Calculated properties

Q: What does DFT (r2SCAN) give for P substituting for Co at the coincidence interface of Si-terminated CoSi2(111) with bcc Ta(110) (substituting on the most compressed Co site, one solute atom per 1.22 nm², matched at 5:8 surface cells, rotated by 24.7°, Ta strained by 0.5% and -1.5%) (remark: not checked against measurements; an idealized interface, with no sites tried inside the Ta)?
A: The solute binding energy relative to a substitutional site in bulk CoSi2, negative if bound is 0.80 eV.